Simulation summary

a dielectric-dependent hybrid with spin–orbit coupling predicts that a potassium niobate/strontium zirconate heterostructure (substrate: PrScO3(001)) has a valence band offset of the first layer with respect to the second layer of 0.573 eV, a computed band gap Eg of the first layer of 2.821 eV and a computed band gap Eg of the second layer of 5.876 eV.
r²SCAN+rVV10 gives CrVO4-type indium vanadate (001) grown on tetragonal germanium dioxide (100) a W_sep of 1.05 J/m², a minimum atom–atom distance between film and substrate of 1.87 Å and a dipole-induced potential shift at the interface of -1.95 eV.